monoclinic CoTe$_{5}$ [P2/m, monoclinic] / PBEsol / density of states within about 0.4 eV of the Fermi level 0.647 states/eV per atom / highest zone-centre vibration of the computed cell 244.2 cm⁻¹
CaSr3Zn2 [P4mm] / PBEsol / bulk modulus 22 GPa